First-principles data

Q: What does r2SCAN meta-GGA give for InBO₂ (R3, #146)?
A: The density is 4.30 g/cm^3, the energy above the lowest-energy combination of other phases is 119 meV atom⁻¹ and the cohesive energy is 5.46 eV per atom.